First-principles data

According to DFT (PBE), ordered Ta0.5Nb0.5P in Imm2, no. 44 has a formation energy of -1.01 eV per atom. At the revPBE level, Cr3NbN4 in P4/mmm, no. 123 shows a formation energy of -0.68 eV per atom.